Calculated properties

When orthorhombic PbZrO3 [Pnma, no. 62] (+1% axial strain in the [010] direction) is calculated with GGA-PBE, the mean electron mass is 0.43 electron masses.

We ran SCAN on orthorhombic Hf3SnO8 [Cmmm, no. 65] and found that its mean electron mass is 0.66 electron masses.

When trigonal SnGeTi2O8 [P3, no. 143] (under 3 GPa) is calculated with LDA, the mean electron mass is 1.90 electron masses.

We ran GGA-PBE on rhombohedral HgB2ZrO6 [R-3, no. 148] and found that its mean electron mass is 0.84 electron masses.

When MgZnSSe [P3m1] (at 6 GPa) is calculated with PBEsol+U, the mean electron mass is 0.20 electron masses.

We ran GGA-PBE on trigonal CsCu3S2 [P-3m1, no. 164] and found that its mean electron mass is 0.48 electron masses.

When monoclinic MgGeO3 [C2/m, no. 12] (under biaxial strain of +1% in the (001) plane) is calculated with revPBE+D3(BJ), the mean electron mass is 0.36 electron masses.

We ran PBEsol+D3 on zinc-blende GaP [F-43m] (+2.4% biaxial strain in the (001) plane) and found that its mean electron mass is 0.09 electron masses. Measurements on unstrained GaP (F-43m) find an electron mass of 0.35 m_e (298 K).

When tetragonal ordered Hf0.75Zr0.25O2 [P-4m2, no. 115] is calculated with MS2, the mean electron mass is 0.98 electron masses.

We ran PBEsol+D3 on monoclinic Ga3AlPAs3 [Cm, no. 8] (under biaxial strain of +0.8% in the (010) plane) and found that its mean electron mass is 0.07 electron masses.

When triclinic TaNbS5 [P1, no. 1] is calculated with GGA-PBEsol, the mean electron mass is 0.57 electron masses.

We ran PBEsol+D3(BJ) on monoclinic InGaAlP3 [Cm, no. 8] (under 4 GPa) (remark: doubtful) and found that its mean electron mass is 0.33 electron masses.